Simulation summary

GGA-PBE gives Sr2HoRuO6 (space group P21/c) a formation energy of -2.5 eV atom⁻¹.
r2SCAN+rVV10 predicts that Rb2SbBrCl4 (space group P1) has a formation energy of -1.6 eV atom⁻¹.
r²SCAN gives Mg$_{2}$ReTcO$_{6}$ (space group R3, No. 146) a density ρ of 6.70 g/cc, a decomposition energy (negative if stable) of 65 meV per atom and a cohesive energy E$_{c}$ of 5.55 eV atom⁻¹.
r2SCAN+rVV10 predicts that Ni$_{3}$O$_{4}$(OH)$_{2}$ (space group P$\bar{1}$, No. 2) has a calculated E$_{gap}$ of 0.0 eV.
GGA-PBE gives TiIrSi (space group Pnma, No. 62) a formation energy of -1.0 eV atom⁻¹.
r²SCAN gives Cs$_{2}$Fe$_{2}$O$_{3}$Se (space group P$\bar{6}$m2, No. 187) a density ρ of 4.40 g/cc and a cohesive energy E$_{c}$ of 4.30 eV atom⁻¹.
r2SCAN+rVV10 gives AgAuF$_{6}$ (space group Ia$\bar{3}$, No. 206) a magnetic moment of 0.0 μ_B/atom.
GGA-PBE gives NiV$_{2}$S$_{4}$ (space group C2/m, No. 12) a compression modulus of 101 GPa.
r2SCAN+rVV10 predicts that AlPNCl$_{5}$ (space group P$\bar{1}$, No. 2) has a formation energy of -1.3 eV atom⁻¹.
HSE gives Tl$_{2}$TeCl$_{6}$ (space group Fm$\bar{3}$m, No. 225) a calculated minimum vertical gap between the valence and conduction bands of 3.36 eV.
r²SCAN gives NiAs-type CrSe (space group P6$_{3}$/mmc, No. 194) a current spin polarization along the optimal direction of 0.0 %, a maximum altermagnetic spin splitting of 0.00 eV, an average altermagnetic spin splitting of 0.000 eV and an energy gain of the most stable altermagnetic configuration over the lowest non-altermagnetic one of -217.8 meV per magnetic atom.
GGA-PBE gives BaSO$_{4}$ (space group F$\bar{4}$3m, No. 216) a density ρ of 3.84 g/cc and a cohesive energy E$_{c}$ of 5.00 eV atom⁻¹. When BaSO4 (Pnma) is measured, the cohesive energy is 2929 kJ/mol (298.15 K, enthalpy of atomisation at 298 K). When BaSO4 (rhombic, Pnma) is measured, the density is 4.5 g/cm³.
r2SCAN+U predicts that Mn$_{19}$O$_{20}$ (space group I222, No. 23) has an atomic volume of 13 A^3/atom.
r2SCAN+rVV10 predicts that ZrNI (space group P2$_{1}$/m, No. 11) has a magnetic moment of 0.0 μ_B/atom.
r²SCAN gives BaMnRuH$_{6}$ (space group Cc, No. 9) a magnetic moment of 0.0 μ_B/atom.
r²SCAN predicts that Nd$_{2}$GaGe$_{2}$ (space group Cmcm, No. 63) has an atomic volume of 24 A^3/atom.